Simulation summary

Q: What does r2SCAN+U give for NiSnTeO6 (space group P-31c)?
A: The basal-plane hole effective mass is 3.5 m0 and the hole effective mass along the c axis is 13 m0.

Q: What does r²SCAN give for MgFe$_{3}$Al$_{9}$ intermetallic (space group C2/m, no. 12)?
A: The volume is 14.7 Å³/atom.

Task: estimate the r²SCAN result for K2PbO3 (space group Cmc21).
Answer: average K Bader charge 0.84 e, average Pb Bader charge 1.91 e and average O Bader charge -1.20 e

Task: estimate the r2SCAN shifted to the HSE06 gap result for CsKRuF$_{6}$ (cesium potassium ruthenium fluoride) (space group Cm, no. 8).
Answer: refractive index extrapolated to infinite wavelength 1.57, high-frequency dielectric constant ε$_{∞}$ 2.46, real part of the complex refractive index at 589 nm 1.59, birefringence Δn at long wavelengths 0.035, refractive-index anisotropy at 589 nm 0.037 and optical absorption edge at 1 μm⁻¹ (direct transitions only) 4.13 eV

Task: estimate the r²SCAN result for K$_{3}$TlY$_{2}$O$_{6}$ (potassium thallium yttrium oxide) (space group C2/m, no. 12).
Answer: calculated band gap E$_{g}$ 2.55 eV

Q: What does r2SCAN+rVV10 shifted to the HSE06 gap give for Ag2In2GeSe6 (space group Cc)?
A: The refractive index along the b axis at 589 nm is 2.94, the principal index of refraction at λ = 589 nm with vibration direction 19° from c is 2.98 and the refractive index n at 39° from [100] (λ = 589 nm) is 3.07.

Task: estimate the r2SCAN + spin-orbit coupling result for Cs3NaBe2F8 (space group P-3m1).
Answer: spin-orbit-induced spin splitting in the valence band 0.00 meV, valence-band spin-splitting coefficient α 0.00 eV Å, CB spin splitting 0.00 meV and conduction band spin splitting parameter α$_{c}$ 0.00 eV Å

Task: estimate the r²SCAN result for SrIrAl$_{2}$ intermetallic (space group Cmcm, no. 63).
Answer: strontium 4d density of states at the Fermi energy per eV per strontium atom 0.34, iridium 5d density of states at the Fermi energy per eV per iridium atom 0.33 and aluminum 3p density of states at the Fermi energy per eV per aluminum atom 0.38

Task: estimate the r²SCAN result for K$_{2}$Na$_{2}$Sb$_{2}$F$_{10}$·3H$_{2}$O (space group Cmcm, no. 63).
Answer: electron m* (∥ b) 0.94 m0, electron m* (∥ a) 1.5 m0 and effective mass of electrons along the crystallographic c axis 2.4 m0

Q: What does r²SCAN give for YCuGa intermetallic (space group C2/m, no. 12)?
A: The real dielectric function ε$_{1}$(633 nm) is -5.2 and the dielectric loss factor ε″ at 633 nm wavelength is 14.

Q: What does r2SCAN+rVV10 give for MnSAt (space group Pmmn)?
A: The Fermi-level density of states g(E$_{F}$) in the presence of SOC is 0.39 per eV per atom.

Task: estimate the r²SCAN result for BaSr3Zn (space group C2/m).
Answer: nearest-neighbour Sr–Zn distance 3.18 angstrom and nearest-neighbour Ba–Zn distance 3.31 angstrom

Q: What does r2SCAN+rVV10 give for C$_{6}$H$_{18}$CoHgN$_{4}$S$_{5}$Sb$_{2}$ (space group P-1, no. 2)?
A: The effective hole mass along a direction 9 degrees from the crystallographic b axis is 5.2 m0 and the m$_{h}$ at 17° to the (001) plane normal is 6.6 m0.

Q: What does r²SCAN give for ZrF4 (space group P-1)?
A: The electron DOS mass m$_{de}$ is 1.9 m0, the effective conduction band density of states (300 K) is 6.8e+19 cm⁻³, the energy separation to the next conduction band is 0.57 eV, the effective mass of holes is 3.4 m0, the DOS effective mass m*$_{DOS}$ (holes) is 9.3 m0 and the valence band effective density of states N$_{v}$ at 300 K is 7.1e+20 cm⁻³.

Task: estimate the r²SCAN result for Ba4SnP (space group P4/mmm).
Answer: calculated band gap E$_{g}$ 0.00 eV

Q: What does r²SCAN give for Sc$_{5}$Rh$_{6}$Au intermetallic (space group Immm, no. 71)?
A: The shear modulus is 56.4 GPa, the Young's modulus (Y) is 151 GPa, the Poisson's coefficient ν is 0.34, the ρ is 8.87 g/cm³, the bulk modulus B is 158 GPa and the universal elastic anisotropy (A$_{U}$) is 0.32.